DFT results

At the HSE06 level, Au2SbAsS4 in P1 shows a theoretical bandgap of 1.8 eV.

According to HSE06, tetragonal ordered Sc0.5Al0.5N in P-4m2, tetragonal ((001)-plane biaxial strain: +2%) has a theoretical bandgap of 3.3 eV.

According to HSE06, orthorhombic MgNiO2 in Pmmm, orthorhombic (-1.5% [001] uniaxial strain) has a theoretical bandgap of 4.7 eV.

At the PBEsol level, cubic Rb2AgAsF6 in Fm-3m, cubic shows a theoretical bandgap of 2.1 eV.

At the r2SCAN50+SOC level, Zn6Se5O in Pm (on the lattice of Zn6S5O) shows a theoretical bandgap of 3.7 eV.

According to HSE06, triclinic LaSeO3F in P-1, triclinic (-1.5% [001] uniaxial strain) has a theoretical bandgap of 5.6 eV.

At the HISS+SOC level, trigonal Al8P4As3Sb in P3m1, trigonal shows a theoretical bandgap of 1.0 eV.

At the HSE06 level, Sn5C4Si3 in P3m1 shows a theoretical bandgap of 0.0 eV.

At the HSE06 level, tetragonal Ni4BC in P4/mmm, tetragonal (in the Ag4BC lattice) shows a theoretical bandgap of 0.0 eV.

According to mBEEF, orthorhombic MgScCu in Cmcm, orthorhombic (in the MgScPt lattice) has a theoretical bandgap of 0.0 eV.

According to HSE06, orthorhombic BaCuAg in Amm2, orthorhombic has a theoretical bandgap of 0.0 eV.

According to AM05, rhombohedral NaOsF6 in R-3, rhombohedral has a theoretical bandgap of 1.0 eV.

According to optB88-vdW, Ba2Cd2O2SeTe in P3m1 (on the lattice of Ba2Zn2O2SeTe) has a theoretical bandgap of 1.0 eV.

According to B3LYP, rhombohedral ordered Ge0.5Si0.5C in R3m, rhombohedral (-1% [0001] uniaxial strain) has a theoretical bandgap of 1.9 eV.

At the r2SCANh+SOC level, orthorhombic Sr3AsSb in Pmmn, orthorhombic (in the Sr3AsBi lattice) shows a theoretical bandgap of 1.6 eV.

At the DD-r2SCANH level, cubic LiHfIrSi in F-43m, cubic shows a theoretical bandgap of 2.4 eV.

According to HSE06, Sn2Ge2Se3Te in Pm (+4.5% uniaxial strain along [010], other dimensions held) has a theoretical bandgap of 1.1 eV.

At the HISS+SOC level, monoclinic Sb3GaS4Te2 in Cm, monoclinic shows a theoretical bandgap of 1.1 eV.

At the HSE06 level, trigonal Ba3FeBi2O9 in P-3m1, trigonal (at 3 GPa) shows a theoretical bandgap of 0.0 eV.

According to HSE06, rhombohedral BaPdLiGa in R3m, rhombohedral (in the BaPdCuGa lattice) has a theoretical bandgap of 0.0 eV.

At the HISS level, Si2CSn in Fmm2 (+1.5% biaxial strain in the (010) plane) shows a theoretical bandgap of 0.7 eV.

According to HSE06, monoclinic Rb2LuScS4 in P2/m, monoclinic has a theoretical bandgap of 3.0 eV.

At the GW (G0W0@PBEsol) level, triclinic AgInGeTeS3 in P1, triclinic shows a theoretical bandgap of 2.1 eV.

According to PBEsol, monoclinic RuAsTe in P21/c, monoclinic (shear strain of +1.8% between the [100] and [010] directions) has a theoretical bandgap of 0.8 eV.

According to PBEsol, rhombohedral thallium hexafluoroarsenate in R-3m, rhombohedral (in the TlSbF6 lattice) has a theoretical bandgap of 5.0 eV.

Experimentally, AgInSe2 (I-42d) has a band gap of 1.24 eV (chalcopyrite, 300 K). According to r2SCANh, chalcopyrite silver indium selenide in I-42d, tetragonal has a theoretical bandgap of 1.0 eV.

At the HSE03 level, rhombohedral ordered Ge0.5Si3.5C in R3m, rhombohedral ((0001)-plane biaxial strain: -1%) shows a theoretical bandgap of 0.0 eV.

At the PBEsol level, orthorhombic ordered PtSe0.5S0.5 in Fmmm, orthorhombic (-2.25% [100] uniaxial strain) (remark: doubtful: two programs disagree under PBEsol) shows a theoretical bandgap of 0.1 eV.

According to LDA, tetragonal GaAl2P3 in I-4m2, tetragonal ((001)-plane biaxial strain: +1%) has a theoretical bandgap of 1.4 eV.

At the LDA level, orthorhombic KLi2As in Pmmn, orthorhombic shows a theoretical bandgap of 0.6 eV.

According to LDA, bcc tellurium hexafluoride in Im-3m, cubic has a theoretical bandgap of 4.9 eV.

According to M06-HF, CaCd2Sb2 in P-3m1 (at 8 GPa) has a theoretical bandgap of 5.3 eV.